Computed values

Compound, Space group, System, Method, Remark, Result
a Si dangling bond (backed by three C) near the interface of SiO2 on 4H-SiC(11-20), -, "0.8 Å into the 4H-SiC from interface 1, total charge +1, reaction: Si-H + H on an anion → bare Si + H2", r2SCAN + harmonic transition-state theory, one path at one site in one model; the H2 is bound to the site; only H's modes are counted; no tunnelling; the same calculation in HSE06 missed its lab check, hydrogen/deuterium rate ratio of the forward reaction at 125 °C 3.6; hydrogen/deuterium rate ratio of the forward reaction at 400 °C 2.1
monoclinic HfO2, P2_1/c, "complex of an interstitial lithium atom and aluminum on the hafnium site (Li_{i}–Al_{Hf}), charge +1, spin 1/2, about C1 symmetry, nucleus: Hf with 7 O at 2.05 to 2.23 Å, 2.2 Å from the atom with the most spin", r2SCAN on HSE06 geometries, -, ∫(ρ↑ − ρ↓) dV over the atom's Voronoi cell -0.014 electrons
InSb (F-43m) with Cd replacing 3.12% of the In atoms (4.5×10²⁰ cm⁻³), -, "periodic dopant array, charge state q = 0, cell fixed to the undoped r2SCAN+rVV10 lattice, no SOC", r2SCAN meta-GGA, not checked against measurements, depth of EF below the valence-band edge for rigid undoped-host bands with the same hole count 0.200 eV; Fermi-level DOS of the undoped crystal in the rigid-band approximation (RBA) at the same hole density p 3.6e+21 per eV per cm³
NbC, Fm-3m, Mn on C's site, PBEsol on r2SCAN geometries, not checked against measurements; the ideal crystal is unstable in this method, dissolution energy of Mn with bulk Mn and diamond as reference states 4.29 eV
quartz (O2Si), P3_221, "complex of a silicon monovacancy and sulfur on the oxygen site (VSi–SO), charge +1, spin 1/2, about C1 symmetry, nucleus: Si with 4 O at 1.59 to 1.66 Å, 2.91 Å from the atom with the most spin", r2SCAN on HSE06 geometries, this charge is never the stable one; the isotropic part lacks core polarization, Si-29 contact hyperfine constant -8.34 MHz; axial spin-dipolar term b of the ²⁹Si A-tensor (A∥ = a_iso + 2b) -0.89 MHz
reaction Rh(cod)(Cp)* → Rh(cod)* + (Cp)* on Rh(111) precovered with 7.6 CO per nm², -, "1.57 nm² cell, cod: 1,5-cyclooctadiene", optB88-vdW//rev-vdW-DF2, "the same calculation in rev-vdW-DF2 missed its lab check on clean surfaces' barriers; the path may rise further; only an estimate, as no saddle converged", activation energy from the adsorbed reactant 0.35 eV
hexagonal Ru, P6_3/mmc, "pair of substitutional manganese (replacing ruthenium) and interstitial oxygen atoms, cell with 96 lattice sites, defect–defect distance 3.22 Å, 2 bridging host atoms, O 4-fold coordinated to Ru", PBEsol on rescaled r2SCAN geometries, not checked against measurements; the functionals find different magnetic states, Eb (positive if bound) -0.017 eV
cubic Y2O3, Ia-3, "Sc on Y's site next to a vacancy of Y, in the lowest form on its migration path", r2SCAN meta-GGA, a rival form or path lies close; not checked against measurements, "lowest principal value of the defect elastic dipole, q = -3, Fermi energy at the valence-band maximum (expansion positive) 0.8 eV; intermediate principal component of the defect elastic dipole in charge state -3, Fermi energy at the valence-band maximum, positive for a defect that expands the host 2.7 eV; largest principal elastic dipole component, q = -3, Fermi level referenced to and set at the VBM (positive sign for lattice dilation) 12.3 eV"
"zinc- and oxygen-doped cubic rocksalt Al0.67Sc0.33N (4.17% of cation sites and 4.17% of anion sites, respectively)", -, "cell and ions relaxed to zero stress, single Al30Sc16Zn2N46O2 SQS cell", r2SCAN meta-GGA, the same calculation in r2SCAN+rVV10 missed its lab check, energy relative to the wurtzite phase 164.1 meV per formula unit
GaN, -, "complex of scandium on the gallium site and manganese on the gallium site (ScGa–MnGa), charge +2, spin 1, about Cs symmetry, nucleus: Ga with 4 N at 1.92 to 2.04 Å, 3.2 Å from the atom with the most spin, mean of 2 alike", r2SCAN on HSE06 geometries, the isotropic part lacks core polarization; in a test radical the isotropic part was over 25% off the all-electron value, A_iso(⁶⁹Ga) 25.4 MHz; axial hyperfine coupling constant b of ⁶⁹Ga (with A∥ = a + 2b) 2.08 MHz
"Al-substituted Si3Ge (P-4m2, 0.521% of Si atoms replaced, dopant density 1.9×10²⁰ cm⁻³)", -, "chemically ordered alloy, neutral supercell dopants, site coordinated by 2 Si + 2 Ge, host r2SCAN lattice constants, mm2 site symmetry, SOC neglected", TASK on r2SCAN geometries, "the same calculation in HSE06 missed its lab check; another form is close in energy, and other methods may prefer it", "calculated ΔEg (undoped host, same hole density, jellium background) 0.004 eV; conductivity effective mass of the undoped host with an equal hole concentration in jellium 0.287 m0; unscreened plasmon energy of the undoped host at matched hole density in a homogeneous neutralizing background 0.952 eV"
bixbyite In2O3, Ia-3, "Pd on In's site, on the In site with 6 O neighbours at a mean 2.18 Å, net spin 0 μB at charge +1 and 1 μB at charge 0", HISS, this method missed its lab check, charge-state transition level (0/+) referenced to the VBM 2.49 eV; charge-state transition level (0/+) under the CBM 1.05 eV
clean anatase TiO2(101), -, "F atom (in C4F6; bonded to C, and to Ti of the surface; F-C 1.38 Å, F-surface Ti 2.46 Å) of reacted hexafluorobutadiene (rearranged), θ = 0.86 nm⁻²", PBEsol ΔSCF on r2SCAN+rVV10 geometries, not checked against measurements; other products may be lower, "F 1s core-level shift vs. gas-phase C4F6 (F bonded to C, F–C bond length 1.31 Å) -1.47 eV"
amorphous Ga2O3, -, "Ga atom (with a share of the trapped electrons; neighbours O at 1.82, 1.90 and 2.01 Å; nearest metal Ga at 2.48 Å; 1.53 Å from the defect) at an O vacancy with one H 2.6 Å away (charge -1; as H on metal; the missing O was bonded to 4 Ga; the metals nearest to the vacant site are Ga at 1.5 Å, Ga at 1.8 Å, Ga at 2.3 Å, Ga at 2.3 Å and Ga at 3.3 Å)", LAK ΔSCF on r2SCAN geometries, "not checked against measurements; a learned potential made the glass; metals trap two of the electrons; without the cell's charged background, about 0.2 eV higher per unit of positive charge", "EB(Ga 2p) − ⟨EB(Ga 2p, defect-free film)⟩ -0.96 eV"
c-[C(CH2O)CHCHCHCH]* + O* → c-[C(CHO)CHCHCHCH]* + OH* on Ir(100), -, -, RPBE//rev-vdW-DF2, not checked against measurements, ΔrE for separately adsorbed species -0.14 eV
single Ir adatom on monolayer h-BN, -, -, HSE06+D3(BJ)//r2SCAN+rVV10, the same calculation in r2SCAN+rVV10 missed its lab check on metal adatoms; functionals disagree on its spin, adsorption energy referenced to the isolated gas-phase atom (negative if bound) -0.780 eV
aqueous-phase reaction of HF2⁻ and NH4⁺ with the silicon cluster model SiH(SiH3)(OH)-SiH3 that breaks the Si–Si bond, -, associative route in 1 M pre-associated etchant with 3 extra explicit solvent waters, r2SCAN-D4/SMD//B3LYP-D4, this method missed its lab check, activation free energy at 25 °C (largest rise from the reactants or any earlier minimum) 78.5 kJ/mol; lg(k/s⁻¹) per bond from Eyring theory at 25 °C and c(preassociated etchant) = 1 mol/L -1.0
beta-CSi, -, "ruthenium on the silicon site (RuSi), 3C polytype, charge +1, spin 1/2, about D2d symmetry, nucleus: Si with 4 C at 1.88 to 1.92 Å, 3.11 Å from the atom with the most spin, mean of 4 alike", r2SCAN on HSE06 geometries, -, ∫(ρ↑ − ρ↓) dV over the atom's Voronoi cell 0.022 electrons
a parallel bilayer of CdI2-type ZnI2 in AbC BcA stacking, -, "sites lettered from the bottom, anions in capitals", optB86b-vdW, not checked against measurements, rigid-layer shear mode frequency 11.6 1/cm; ω_LBM (rigid layers) 24.1 1/cm
amorphous In-Ga-Zn oxide (In:Ga:Zn = 1:1:2), -, hydroxyl's O at interstitial H (charge +1), r2SCAN with half a core hole, such values missed their lab check; a learned potential made the glass; some sites include a lasting rearrangement of the glass, "site-averaged O K-edge NEXAFS centroid for the 9 atoms with a first coordination shell of 1 In and 2 Zn (528–548 eV window, 1 eV broadening, calibrated to the experimental peak position of ZnO) 540.10 eV; centroid of the O K-edge X-ray absorption spectrum between 528 and 548 eV, broadened by 1 eV, aligned to the experimental peak of ZnO and averaged over the 3 sites where O is coordinated by 3 Zn 540.28 eV; O K-edge XANES onset energy shift with respect to the same atom in the defect-free host, 34-site average 2.11 eV; defect-induced shift of the O K-edge XAS onset for the same atom (lowest of 34 sites) 1.43 eV; shift in the O K-edge onset energy relative to the same atom in the defect-free structure, highest value among 34 sites 2.61 eV; 1σ scatter of the energy shift of the O K-edge XAS onset over 34 sites 0.30 eV"
CdTe, -, interstitial oxygen atom (O_{i}), HSE06 hybrid DFT, a lower state may be missing; a further charge may be stable; a charge may not be stable; this method missed its lab check, most positive stable charge 0.00 e; q_min (lowest stable charge state) -2 e
a-In-Ga-O (cation ratio In:Ga = 2:1), -, "O atom (bonded to 2 In and 1 Ga at 1.84 to 2.17 Å), defect-free, melt-quenched sample 7", r2SCAN with semicore states, such values missed their lab check; a learned potential made the glass, ¹⁷O quadrupole coupling C_Q (eQV_zz/h) 4.99 MHz
cubic AlSc, Pm-3m, "vacancy-mediated migration of zirconium, on the Sc sublattice, in a pair with one Sc vacancy", RPBE on r2SCAN geometries, not checked against measurements, binding energy of the solute–vacancy pair (positive values mean binding) 0.07 eV
intermediate in the aqueous cleavage of the Si-H bond of Si(OH)3-H by HF with H3O⁺, -, "3 further explicit waters, etchant at 1 mol/L, its parts already together, associative path; at this point: adduct", B3LYP-D4/C-PCM, -, Si–H_LG distance (LG: leaving group) 1.482 angstrom; Si–F bond distance (new bond) 1.743 angstrom; angle between the newly formed bond and the leaving-group bond 89 degrees